At the r2SCAN meta-GGA level, the (111) surface of L21 GaMnNi2 (a half-occupied layer of Ni termination above Mn and, on the other side, a half-occupied layer of Ni termination above Ga) shows an average surface energy of 1.99 J m-2 and a directionally averaged mean tensile surface stress f of 2.3 N/m.
According to r2SCAN+rVV10, the (110) surface of double perovskite Cl6Cs2KTb (2 Cl termination above Cs2KTbCl2, from the bulk band edges) (remark: 4f levels left out) has an electron affinity of 1.52 eV.
At the HSE06 hybrid DFT level, a calcium antisite on the uranium site (CaU) in monoclinic Ba2CaO6U (C2/m) shows an ε(-1/-2) − Ev of 1.71 eV, an Ec − ε(-1/-2) of 2.40 eV, an ε(-2/-4) − Ev of 2.19 eV and an Ec − ε(-2/-4) of 1.92 eV.
According to r2SCAN meta-GGA, the random-alloy phase of CuAl0.1Sc0.9O2 (R-3m) has an average Al–O bond length of 1.95 angstrom and an average Sc–O bond length of 2.11 angstrom.
According to HSE06 hybrid DFT, Tb on Cu's site in sulvanite-type Cu3TaS4 (remark: 4f levels left out) has an ε(+2/+1) − Ev of 1.09 eV, an Ec − ε(+2/+1) of 1.83 eV, an ε(+1/0) − Ev of 2.08 eV, an Ec − ε(+1/0) of 0.84 eV, an ε(0/-1) − Ev of 2.65 eV and an Ec − ε(0/-1) of 0.27 eV.
According to r2SCAN meta-GGA, the (11-22) surface of BaSi4O9 (P-6c2) (ending in O over 2 O, SiO, O, O and Si) has an outward relaxation of surface O atoms relative to the slab center of -0.91 angstrom.
At the HSE06 hybrid DFT level, the (110) surface of monoclinic O6SrTa2 (C2/m) (O termination above O and Ta, from the bulk band edges) shows an electron affinity of 2.17 eV.
At the r2SCAN with HSE06 band edges level, a nitrogen antisite on the aluminum site (NAl) in monoclinic Al7BN8 (Cm) (site 4b at 0.26 0.25 0.51) (remark: further charges may be stable) shows a zero-phonon line energy E_ZPL for capture of an electron by the defect with charge +1 of 2.56 eV, a Franck-Condon shift dFC for capture of an electron by a center of charge +1 of 1.08 eV, a mean phonon energy of the q → q − 1 electron-capture transition with q = +1 of 74 meV, a lower-bound estimate of the Huang–Rhys parameter S for electron trapping in charge state +1 of 14.6, a classical barrier for nonradiative electron capture in the +1 charge state of 0.51 eV and a photoluminescence peak energy for radiative recombination of a conduction-band electron with the defect in charge state +1 of 1.48 eV.